Crystal  Symmetry  Method  Formation energy [eV atom⁻¹]
LaZr6Ni7In3Bi4  R3  r²SCAN  -0.55